DFT results

| crystal | space group | case | method | remark | result | observed |
|---|---|---|---|---|---|---|
| monoclinic CoPt$_{2}$Ni$_{4}$ (100) surface | C2/m | 8.4 Å thick | hybrid DFT (HSE06) | - | DOS near E$_{F}$ (about ±0.2 eV) 0.298 states/eV per atom; near-E$_{F}$ spin polarization -15.65 %; largest local magnetic moment (spin contribution) 2.344 μB | - |
| Ti4CuBi2 | C2/c | neutral Bi vacancy, 28-atom cell | DFT (r2SCAN) | - | mean outward NN displacement Δr around the defect -0.004 angstrom; largest atomic shift in the host crystal 0.171 angstrom | - |
| orthorhombic AgCu$_{5}$ (010) surface | Amm2 | 7.9 Å thick | hybrid DFT (HSE06) | - | DOS near E$_{F}$ (about ±0.2 eV) 0.251 states/eV per atom | - |
| monoclinic Zr$_{8}$C$_{4}$O$_{3}$ | C2/m | neutral O vacancy (site 1 of 2), periodic cell with 30 atoms | DFT (LDA) | - | DOS near E$_{F}$ (about ±0.4 eV) 0.344 states/eV per atom | - |
| fcc Fe | Fm-3m | - | MS-PBEl | - | DOS near E$_{F}$ (about ±0.4 eV) 1.058 states/eV per atom; near-E$_{F}$ spin polarization -68.64 %; largest local magnetic moment (spin contribution) 2.741 μB | ordered moment = 0.7 μB (γ (fcc), for Fe, approximate, metastable γ-Fe at low temperature) |
| triclinic Ga$_{2}$PSb | P1 | neutral Sb vacancy (site 2 of 3), supercell size: 24 atoms, reference: pure elements | r2SCAN+D4+SOC | doubtful: it includes the strain energy of another functional's geometry | E$_{f}$ 2.8 eV | - |
| SrSnF6 | R-3m | - | DFT (PBEsol) | - | median of the optical transition energies 12.46 eV | - |
| tetragonal Li$_{4}$NpO$_{5}$ | I4/m | - | MACE-MPA-0 (machine-learned potential) | - | heat of formation -2.6 eV per atom | - |
| orthorhombic CsUZrTe$_{5}$ | Pmma | neutral Zr vacancy, supercell size: 32 atoms, reference: pure elements | DFT (PBEsol) | - | E$_{f}$ 3.0 eV | - |
| orthorhombic SrScCuSeTe$_{2}$ (110) surface | Cmcm | 4.0 Å thick | r2SCAN+D3(BJ)-ATM+SOC | - | surface energy σ 0.7 J/m^2 | - |
| orthorhombic SrAuZn$_{2}$Ga | Fmm2 | - | HISS | - | calculated electronic band gap 0.0 eV | - |
| monoclinic MoAl$_{4}$ | Cm | Ag-for-Mo substitution (11-fold site), 1 in every 6 substituted | DFT (r2SCAN) | - | a-axis length 5.269 angstrom; b lattice parameter 17.74 angstrom; unit-cell parameter c 5.192 angstrom; average distance from the dopant site to its 11 nearest neighbors 2.822 angstrom; relative variation of the volume per atom 0.679 % | - |
| trigonal ScInAl$_{6}$N$_{8}$ | P3m1 | - | r2SCAN0 | - | calculated largest energy gap near the Fermi level 3.594 eV; calculated E$_{LUMO}$ − E$_{HOMO}$ 3.594 eV | - |
| orthorhombic iron monoaluminide (001) surface | Imma | 4.1 Å thick | DFT (PBEsol) | - | work function 4.5 eV | - |
| monoclinic YInGaN$_{3}$ | P2$_{1}$ | - | DFT (r2SCAN) | - | calculated E$_{g}$^dir 2.082 eV | - |
| monoclinic LiSiGeAs$_{3}$ | Cc | - | DFT (PBEsol) | - | bulk modulus B$_{0}$ 50 GPa | - |
| B11 TiAg | P4/nmm | Sn-for-Ag substitution, 1 in every 16 substituted | rMS-RPBEl | - | DOS near E$_{F}$ (about ±0.4 eV) 0.567 states/eV per atom | - |
| monoclinic Hf$_{4}$ZrSe$_{10}$ | C2/m | sheet, 2-layer | MS2 | - | VBM depth below vacuum 5.8 eV | - |
| triclinic In$_{4}$Ga$_{4}$As$_{3}$Sb$_{5}$ | P1 | - | DFT (LDA) | - | calculated E$_{LUMO}$ − E$_{HOMO}$ 0.000 eV | - |
| monoclinic SnGe$_{2}$SiS$_{8}$ | P2 | - | revPBE0 | - | calculated electronic band gap 4.4 eV | - |
| monoclinic In$_{2}$B$_{2}$As$_{3}$Sb (010) surface | Cm | 9.3 Å thick | r2SCAN+SOC | doubtful: it includes the strain energy of another functional's geometry | surface energy σ 0.3 J/m^2 | - |
| monoclinic Ag$_{3}$Ni$_{3}$TeO$_{8}$ | C2/m | neutral Ag vacancy (site 2 of 2), supercell size: 30 atoms, reference: pure elements | DFT (r2SCAN) | - | E$_{f}$ 0.6 eV | - |
| Pb5SSe2Te2 | Immm | - | WC | doubtful | reciprocal of the direction-averaged inverse hole effective mass 0.115 m0 | - |
| Sc4AuGa3 | P4/mmm | neutral Sc-on-Ga antisite (site 1 of 2), 32-atom cell, from the pure elements | hybrid DFT (HSE06) | doubtful: it includes the strain energy of another functional's geometry | E$_{f}$ 1.2 eV | - |